Calculated properties

- ordered GeS0.5Se0.5, 2D sheet: LDA electron affinity 3.54 eV
- 2H-Ag, (10-10) face, 7.4 Å thick film: GGA-PBEsol nearest-neighbor distance averaged over all atoms 2.811 angstrom, slab thickness between the outermost nuclei 5.597 angstrom, smallest interatomic separation 2.797 angstrom
- sylvite (KCl), (001) face, 15.6 Å thick film: LDA ionisation energy 6.45 eV [observed: KCl (Fm-3m): ionisation energy = 8.72 eV (photoelectric threshold)]
- ordered Sn0.75Si0.25O2 (C2/m): WC enthalpy of formation -1.92 eV/atom